Calculated properties

Task: estimate the r²SCAN result for Nb4VN6 in P6_322, hexagonal.
Answer: site magnetic moment (max.) 1.14 μ_B, magnetization 0.11 T, abs((N_↑ − N_↓)/(N_↑ + N_↓)) at E_F 76 % and energy advantage of parallel spin alignment over the best alternative arrangement 15 meV per magnetic atom

Task: estimate the r²SCAN result for NaFeSiBO6 in P2_1, monoclinic (remark: the magnetic order is undecided).
Answer: site magnetic moment (max.) 3.21 μ_B and magnetization 0.49 T

Task: estimate the r²SCAN result for PaNiAg4 in Cmcm, orthorhombic (remark: the magnetic order is undecided).
Answer: site magnetic moment (max.) 0.37 μ_B, magnetization 0.06 T, abs((N_↑ − N_↓)/(N_↑ + N_↓)) at E_F 12 % and energy advantage of parallel spin alignment over the best alternative arrangement -1 meV per magnetic atom

Task: estimate the r²SCAN result for MnCo2Al3 in P-3m1, trigonal.
Answer: site magnetic moment (max.) 3.27 μ_B, magnetization 0.73 T, abs((N_↑ − N_↓)/(N_↑ + N_↓)) at E_F 25 % and energy advantage of parallel spin alignment over the best alternative arrangement 8.6 meV per magnetic atom

Task: estimate the r²SCAN result for Sr3CoNbN4 in P-1.
Answer: site magnetic moment (max.) 1.41 μ_B, magnetization 0.00 T and abs((N_↑ − N_↓)/(N_↑ + N_↓)) at E_F 44 %

Q: What does r²SCAN give for Cs5BaMg6Mn6Bi12 in Pmm2, orthorhombic?
A: The site magnetic moment (max.) is 4.32 μ_B, the magnetization is 0.00 T, the abs((N_↑ − N_↓)/(N_↑ + N_↓)) at E_F is 2 % and the energy advantage of parallel spin alignment over the best alternative arrangement is -52 meV per magnetic atom.

Q: What does r²SCAN+rVV10 give for GeIr2O7 in P2_1/c, monoclinic?
A: The site magnetic moment (max.) is 0.30 μ_B, the magnetization is 0.00 T, the abs((N_↑ − N_↓)/(N_↑ + N_↓)) at E_F is 0.00 % and the energy advantage of parallel spin alignment over the best alternative arrangement is -11 meV per magnetic atom.

Task: estimate the r²SCAN result for Mn4AlSnGe in P3m1.
Answer: site magnetic moment (max.) 3.62 μ_B, magnetization 0.00 T, abs((N_↑ − N_↓)/(N_↑ + N_↓)) at E_F 0.00 % and energy advantage of parallel spin alignment over the best alternative arrangement -39 meV per magnetic atom

Task: estimate the r²SCAN result for Sc2VON2 in Immm.
Answer: site magnetic moment (max.) 1.86 μ_B, magnetization 0.00 T and energy advantage of parallel spin alignment over the best alternative arrangement -196 meV per magnetic atom

Q: What does r²SCAN+U give for MnTcO3 in C2/c?
A: The site magnetic moment (max.) is 4.09 μ_B, the magnetization is 0.00 T and the energy advantage of parallel spin alignment over the best alternative arrangement is -184 meV per magnetic atom.

Task: estimate the r²SCAN+U result for ZnMn3Ti2O8 in Imm2, orthorhombic.
Answer: site magnetic moment (max.) 4.14 μ_B, magnetization 0.00 T and energy advantage of parallel spin alignment over the best alternative arrangement -34.7 meV per magnetic atom

Task: estimate the r²SCAN result for CaTiVCoCu in R-3m, rhombohedral (remark: the magnetic order is undecided).
Answer: site magnetic moment (max.) 1.41 μ_B, magnetization 0.00 T and abs((N_↑ − N_↓)/(N_↑ + N_↓)) at E_F 0.00 %

Task: estimate the r²SCAN result for ThCo2 in I4_1/amd, tetragonal (remark: the magnetic order is undecided).
Answer: site magnetic moment (max.) 1.62 μ_B, magnetization 0.00 T, abs((N_↑ − N_↓)/(N_↑ + N_↓)) at E_F 0.00 % and energy advantage of parallel spin alignment over the best alternative arrangement -1 meV per magnetic atom

Q: What does r²SCAN give for BaTa3Zn5 in P6mm, hexagonal (remark: the magnetic order is undecided)?
A: The site magnetic moment (max.) is 0.14 μ_B, the magnetization is 0.01 T, the abs((N_↑ − N_↓)/(N_↑ + N_↓)) at E_F is 2 % and the energy advantage of parallel spin alignment over the best alternative arrangement is 2 meV per magnetic atom.

Q: What does r²SCAN+U give for CuMn2O3 in P-1, triclinic?
A: The site magnetic moment (max.) is 4.06 μ_B, the magnetization is 0.00 T and the energy advantage of parallel spin alignment over the best alternative arrangement is -24 meV per magnetic atom.

Task: estimate the r²SCAN result for Tm2YbS4 in Pnma, orthorhombic (remark: 4f moments left out; the magnetic order is undecided).
Answer: site magnetic moment (max.) 0.08 μ_B, magnetization 0.01 T and abs((N_↑ − N_↓)/(N_↑ + N_↓)) at E_F 83 %